{"compound": "CSe2", "space_group": "Pna21", "method": "LAK", "remark": "doubtful: it includes the strain energy of another functional's geometry", "energy relative to the Pnma structure [meV/atom]": 3.97}
{"compound": "SnBr2", "space_group": "P-3m1", "method": "r2SCAN+rVV10", "energy relative to the Pnma structure [meV/atom]": 50.29}
{"compound": "CO2", "space_group": "P42/mnm", "method": "r2SCAN0", "remark": "doubtful: it includes the strain energy of another functional's geometry", "energy relative to the Pnma structure [meV/atom]": -4.31}
{"compound": "CsPbI3", "space_group": "Cmcm", "method": "WC", "remark": "doubtful: it includes the strain energy of another functional's geometry", "energy relative to the Pnma structure [meV/atom]": 12.94}
{"compound": "BiSF", "space_group": "P63mc", "method": "LDA (VWN)", "remark": "doubtful: it includes the strain energy of another functional's geometry", "energy relative to the Pnma structure [meV/atom]": 61.28}
{"compound": "CsCl-type IrGa", "method": "DFT (r2SCAN)", "energy relative to the Pnma structure [meV/atom]": -93.94}
{"compound": "ZrGe", "space_group": "P63/mmc", "system": "started as NiAs type", "method": "LAK", "remark": "doubtful: it includes the strain energy of another functional's geometry", "energy relative to the Pnma structure [meV/atom]": 225.1}
{"compound": "OF2", "space_group": "P42/mnm", "method": "r2SCAN+D3(BJ)", "energy relative to the Pnma structure [meV/atom]": 599.5}
{"compound": "NaTi2O4", "space_group": "Fd-3m", "method": "SevenNet-l3i5 (machine-learned potential)", "energy relative to the Pnma structure [meV/atom]": 10.91}
{"compound": "VS", "space_group": "Fm-3m", "method": "optPBE-vdW", "remark": "not the ground state; doubtful: it includes the strain energy of another functional's geometry", "energy relative to the Pnma structure [meV/atom]": 313.1}
{"compound": "SnCl2", "space_group": "Fm-3m", "method": "r2SCAN+rVV10", "energy relative to the Pnma structure [meV/atom]": 70.73}
{"compound": "TaRh2", "space_group": "Cmcm", "method": "OFR2", "remark": "doubtful: it includes the strain energy of another functional's geometry", "energy relative to the Pnma structure [meV/atom]": 29.24}